Simulation summary

Cu on C's site in 3C-SiC (space group F-43m) (neutral, 3 unpaired electrons) was studied in PBEsol (partly with r2SCAN force constants) + T-matrix and Boltzmann transport (remark: the same calculation in r2SCAN missed its lab check; leaves out scattering by the defect's spin or reorientation; may not be converged in the phonon mesh; rough, as it's largely extrapolated to long waves; from a small supercell, whose images affect the defect strongly), where its kL (300 K, defect conc. 1e21 cm⁻³) equals 67.3 W m⁻¹ K⁻¹.

The point defect Co_Ga in wurtzite GaN (charge state +2, free-carrier scattering neglected, defect concentration 1 × 10²⁰ cm⁻³, directionally averaged) was studied in PBEsol (partly with r2SCAN force constants) + T-matrix and Boltzmann transport (remark: the same calculation in r2SCAN missed its lab check on dopants that give free carriers; the defect's scattering is probably a little low; the change in the bonds probably reaches beyond the atoms calculated; from a small supercell, whose images affect the defect strongly), where its phonon thermal conductivity at 300 K with defect-induced force-constant changes but no mass difference equals 153 W m⁻¹ K⁻¹.